Calculated properties

According to SevenNet-l3i5 (machine-learned potential), CoGeSi (P4/mbm) (1/1 SL) has an average volume per atom of 13 Å3/atom.
According to PET-MAD-S 1.6 (machine-learned potential), I₂Pb₃S₂ (C2/m) has an average volume per atom of 36 Å3/atom.
According to PBEsol, CrTi2HfN4 (Cm) has an average distance from N to its 6 nearest neighbors of 2.130 Å.
According to LDA, Al₃Co₄Si (P4/mmm) (remark: doubtful: it includes the strain energy of another functional's geometry) has an enthalpy of formation of -0.6 eV per atom.
According to PBEsol, Li2CaPH (Cmcm) has an average volume per atom of 15 Å3/atom.
According to EAM (force field), MoPd₄Pt₄W (P2₁/m) (2/2 SL) has an average volume per atom of 15 Å3/atom.
According to PBEsol, GePtSi₂Sr (I4mm) has an elastic stiffness c33 of 172.9 GPa, an elastic stiffness c44 of 56.21 GPa, a maximum phonon frequency at Γ (simulation cell) of 334.4 cm⁻¹, a Poisson's ratio from the Hill-averaged bulk and shear moduli of 0.287, a longitudinal wave velocity of the polycrystalline aggregate of 4.805 km s⁻¹ and a polycrystalline shear wave velocity of 2.626 km s⁻¹.
According to PBEsol, MoRu₂W (P4/mmm) has a density of states within about 0.4 eV of the Fermi energy of 0.959 states/eV per atom.
At the r2SCAN level, IrPt₅W₂ (Amm2) shows a D_calc of 20.95 g cm⁻³, an average nearest-neighbor distance ⟨d_NN⟩ of 2.699 Å, a lattice constant a of 4.599 Å, a cell parameter along the b axis of 5.503 Å, a lattice parameter c of 9.616 Å and an average distance from W to its 12 nearest neighbors of 2.769 Å.
According to SCAN, S₂Se₂VZn₂ (C2) (1/1 SL) has a density of states within about 0.4 eV of the Fermi energy of 0.254 states/eV per atom, a degree of spin polarisation around E_F of 99.47 % and a max. atomic spin moment m_s of 1.163 μB.
At the PET-OMat-S (machine-learned potential) level, CuGa₂HfNi₃Ti (P3m1) (1/1 SL) shows an enthalpy of formation of -0.5 eV per atom.
According to HSE12s+SOC, CdHgSeS (R3m) (1 + 1 superlattice) has a calculated VBM–CBM gap of 0.0 eV.
At the r2SCAN+D3(BJ) level, tin ditelluride (P3̄m1) shows an average volume per atom of 31 Å3/atom.
At the MACE-MPA-0 (machine-learned potential) level, CCuNS (P6₃mc) shows an enthalpy of formation of 0.1 eV per atom.
At the HSE06 level, AgGa3As2Se2 (P-4m2) shows a lattice constant a of 4.001 Å, a lattice parameter c of 11.99 Å, a D_calc of 5.404 g cm⁻³, an average nearest-neighbor distance ⟨d_NN⟩ of 2.476 Å and an average distance from As to its 4 nearest neighbors of 2.451 Å.
According to MACE-MPA-0 (machine-learned potential), Bi₂CoY (P4/nmm) has an enthalpy of formation of -0.3 eV per atom.
At the r2SCAN level, CoIrMo₂Rh₂Ta₂ (Pmmm) (2/2 SL) shows an average distance from Co to its 12 nearest neighbors of 2.731 Å.
According to HSE06, GaIn₃S₂SeTe (Pm) (2/2 SL) has a calculated VBM–CBM gap of 1.3 eV.
According to LDA, Mg2SnGeO6 (C2/m) (1 + 1 superlattice) has a CBM effective mass of 0.27 m₀.
At the r2SCAN level, Au₄FeNi₂Ru (P4mm) (1/1 SL) shows a degree of spin polarisation around E_F of -30.35 % and a max. atomic spin moment m_s of 3.194 μB.
At the r2SCAN+D3(BJ) level, AlGa (Amm2) (3/3 SL) shows a density of states within about 0.4 eV of the Fermi energy of 0.361 states/eV per atom.
At the PBEsol level, inverse perovskite CInSc₃ shows a density of states within about 0.4 eV of the Fermi energy of 0.330 states/eV per atom.
According to r2SCAN, Fe3CuBi2Sb2Te4 (Pm) (1 + 1 superlattice) (remark: not the ground state) has a calculated VBM–CBM gap of 0.0 eV.
According to r2SCAN, VPdIr2Pt2 (Cm) (2 + 2 superlattice) has a D_calc of 17.90 g cm⁻³, an average nearest-neighbor distance ⟨d_NN⟩ of 2.674 Å, a lattice constant a of 4.712 Å, a cell parameter along the b axis of 8.237 Å, a lattice parameter c of 9.062 Å and an angle β between the conventional lattice vectors a and c of 100.5 °.